First-principles data

4H-silicon carbide, Y_C center, 4H, C(k) site, q = +2, 1 unpaired electron, off-center Y, phonon-carrier scattering neglected, directionally averaged | HSE06 (partly with r2SCAN force constants) + T-matrix and Boltzmann transport (remark: the same calculation in r2SCAN missed its lab check on dopants that give free carriers; the defect's scattering is probably a little low; leaves out scattering by the defect's spin or reorientation; rough, as it's largely extrapolated to long waves; from a small supercell, whose images affect the defect strongly) | lattice thermal conductivity (LTC) with 1 × 10^21 defects/cm^3 at room temperature: 40.6 W/m-K
amorphous In-Ga-Zn-O (In:Ga:Zn = 1:1:4), O atom (bonded to 4 Zn; 3.47 Å from the defect) at an O vacancy (charge 0; the missing O was bonded to 4 Zn; nearest metals Zn at 1.5 Å, Zn at 1.8 Å, Zn at 1.9 Å, Zn at 3.2 Å and Zn at 3.3 Å) | HSE06 on r2SCAN geometries (remark: such values missed their lab check; a learned potential made the glass; the sign means little, as η is near 1) | ¹⁷O quadrupole coupling constant (C_Q): 1.44 MHz
periodic bulk crystal of ZrF4 (space group C2/c), etch reaction ZrF4(s) + 4 NH3(g) → Zr(NH2)4(g) + 4 HF(g) | HSE06-D3(BJ)//r2SCAN+rVV10 (remark: only r2SCAN+rVV10 has a lab check's verdict) | overall energy of reaction per atom etched: 7.26 eV
MgO (space group Fm-3m), in shear on (110) along [001], other stresses relaxed | r2SCAN (remark: past the first instability in r2SCAN) | deformation energy (31.5% strain in shear): 461.9 meV/atom | deformation energy (33.8% strain in shear): 529.5 meV/atom | deformation energy (35% strain in shear): 567.7 meV/atom | deformation energy (36.8% strain in shear): 623.0 meV/atom | deformation energy (38.5% strain in shear): 676.0 meV/atom
Al3Pt2 (space group P-3m1, trigonal) | r2SCAN + Boltzmann transport (remark: this method missed its lab check) | ρa(295 K), phonon-limited: 5.03 μΩ-cm | c-axis phonon-limited resistivity at 295 K: 9.16 μΩ-cm | average electrical resistivity over crystal directions at 295 K, phonon scattering only: 5.92 μΩ-cm
L21 AlNi2V | TASK (remark: not checked against measurements; the lattice has imaginary phonons at 295 K in one or more functionals) | ballistic conductance per unit area across the (001) plane: 0.636 ×10¹⁵ S/m² | ballistic conductance per unit area across the (110) plane: 0.668 ×10¹⁵ S/m² | ballistic conductance per unit area across the (111) plane: 0.696 ×10¹⁵ S/m² | orientation-averaged ballistic conductance per unit area: 0.670 ×10¹⁵ S/m²
AlH3(N(CH3)3) adsorbed on Co(0001) | optB88-vdW//rev-vdW-DF2 (remark: the same calculation in rev-vdW-DF2 missed its lab check on binding energies) | harmonic ΔG_ads at 200 °C, 10 Pa: -1.44 eV | harmonic ΔG_ads at 300 °C, 10 Pa: -1.18 eV | harmonic ΔG_ads at 400 °C, 10 Pa: -0.92 eV
pseudomorphic Os on Pt(100) | RPBE (remark: the same calculation in r2SCAN+rVV10 missed its lab check on wetting) | ΔEf (ML 1) per atom vs. unstrained bulk metal, negative for wetting: 1.28 eV | film growth energy per atom for monolayer 2, referenced to the relaxed bulk metal: -0.27 eV | film growth energy per atom for monolayer 3, referenced to the relaxed bulk metal: 0.47 eV | difference in surface energy between the 1 ML-covered and clean substrate, film atoms referenced to the bulk metal: 2.58 J/m2 | Eb(1 ML) = (E_slab + N E_atom − EML/slab)/N: 6.31 eV | energy of the substrate-capped first monolayer relative to the uncapped overlayer, per film atom: -1.14 eV